r2SCAN with semicore states predicts that an O atom (bonded to 2 In, 1 Ga and 1 Zn at 1.84 to 2.32 Å) in InGaZnO<sub>4</sub> (amorphous, quench rate = 270 K/ps) (sample 2, generated by quenching, no defect introduced) (remark: such values missed their lab check; a learned potential made the glass; the sign means little, as η is near 1) has a ¹⁷O QCC (C_Q) of 3.55 MHz.